Computed values

Platinum replacing silver in IrAg2Zn8 (Immm) (1 in 8) was studied in r2SCAN, where its density of states within about 0.4 eV of the Fermi energy equals 0.252 states/eV per atom.
Within PBEsol, manganese replacing titanium in TiRu4Ge3 (I4/mmm) (1 in 4) is found to have a density of states within about 0.4 eV of the Fermi energy of 0.250 states/eV per atom, a spin polarization near the Fermi level of 25.89 %, a total spin moment m_s of the cell of 3.091 Bohr magnetons and a largest local spin magnetic moment μ_spin of 3.070 Bohr magnetons.
Within r2SCAN, a neutral cerium vacancy defect in double perovskite Sr2CeIrO6 (40-atom cell) is found to have a density of states within about 0.4 eV of the Fermi energy of 0.207 states/eV per atom, a spin polarization near the Fermi level of -91.61 %, a total spin moment m_s of the cell of 8 Bohr magnetons and a largest local spin magnetic moment μ_spin of 1.161 Bohr magnetons.
Ruthenium replacing iridium (site 2 of 3) in CrIr5 (P4/mmm) (1 in 45) was studied in MS-PBEl, where its density of states within about 0.4 eV of the Fermi energy equals 0.908 states/eV per atom.
MoWSi6C8 (Amm2) was studied in PBEsol, where its density of states within about 0.4 eV of the Fermi energy equals 0.508 states/eV per atom and its energy of mixing ΔE_mix (reference states: MoSi3C4 and WSi3C4, both in space group Fmm2) equals 0.196 meV per atom.
La2RhCo3As4 (P-4m2) was studied in r2SCAN, where its density of states within about 0.4 eV of the Fermi energy equals 0.562 states/eV per atom, its spin polarization near the Fermi level equals -0.72 %, its modulus of rigidity (Hill average) equals 66.62 GPa, its Hill-averaged Young's modulus equals 170.9 GPa, its elastic stiffness coefficient c11 equals 219.5 GPa and its elastic stiffness coefficient c12 equals 69.47 GPa.
IrPtPd2Ge4 (Pm) was studied in LDA, where its density of states within about 0.4 eV of the Fermi energy equals 0.304 states/eV per atom.
Ti5Nb5Si6 (Amm2) was studied in r2SCAN, where its density of states within about 0.4 eV of the Fermi energy equals 0.734 states/eV per atom.
A neutral bromine vacancy defect in ordered Hf0.5Ti0.5Br3 (P-31m) (24-atom cell) was studied in r2SCAN, where its density of states within about 0.4 eV of the Fermi energy equals 0.307 states/eV per atom, its spin polarization near the Fermi level equals 27.11 %, its total spin moment m_s of the cell equals 2.998 Bohr magnetons and its largest local spin magnetic moment μ_spin equals 1.268 Bohr magnetons.
Within r2SCAN+rVV10, Co substituting for Pt (site 4 of 4) in ScFe2Pt9 (P4/mmm) (11.1% Co) (remark: not the ground state) is found to have a density of states within about 0.4 eV of the Fermi energy of 0.542 states/eV per atom, a spin polarization near the Fermi level of -9.21 %, a total spin moment m_s of the cell of 11.34 Bohr magnetons and a largest local spin magnetic moment μ_spin of 3.612 Bohr magnetons.
Mg2Pt9Ag (P4/mmm) was studied in MS-PBEl, where its density of states within about 0.4 eV of the Fermi energy equals 0.746 states/eV per atom.
Gallium replacing tungsten in hP12-WB2 (1 in 16) was studied in SOGGA11, where its density of states within about 0.4 eV of the Fermi energy equals 0.276 states/eV per atom.
Within r2SCAN, a neutral Zn-on-Ru antisite in RuPtZnAl (F-43m) (32-atom cell) is found to have a density of states within about 0.4 eV of the Fermi energy of 0.235 states/eV per atom.
A neutral Mn vacancy (site 1 of 4) in Ti3Mn8Al (P3m1) (36-atom cell) was studied in LDA, where its density of states within about 0.4 eV of the Fermi energy equals 1.181 states/eV per atom, its spin polarization near the Fermi level equals 1.13 %, its total spin moment m_s of the cell equals 2.283 Bohr magnetons and its largest local spin magnetic moment μ_spin equals 1.036 Bohr magnetons.
A neutral cobalt vacancy defect in Fe4Co4Ni5 (I4/m) (26-atom cell) was studied in PBEsol, where its density of states within about 0.4 eV of the Fermi energy equals 0.965 states/eV per atom, its spin polarization near the Fermi level equals -54.19 %, its total spin moment m_s of the cell equals 39.26 Bohr magnetons and its largest local spin magnetic moment μ_spin equals 2.760 Bohr magnetons.
Within r2SCAN, Ti5Al2C3 (R-3m) is found to have a density of states within about 0.4 eV of the Fermi energy of 0.322 states/eV per atom.